First-principles data

Formula; Space group; System; Functional; Result
ScInGa2O6; #164; -; DFT-PBEsol; static k value 18
MoReS3Se; Pm; sheet, 2 layers; rev-vdW-DF2; mean density of states in a window of roughly ±0.2 eV centred on E_F 0.536 states/eV per atom
PtCu2; #139; -; DFT-PBEsol; average volume per atom 13 Å³ per atom
HfNbC2; -; (11-20) surface slab, film thickness ~8 Å, {110}-oriented with respect to the parent cubic axes, V in place of the outermost Nb; DFT-PBE; "mean nearest-neighbour (NN) spacing 2.128 Å; out-of-plane distance between the outermost atoms 6.332 Å; nearest-neighbor distance between a substituted site and the rest of the film 1.990 Å"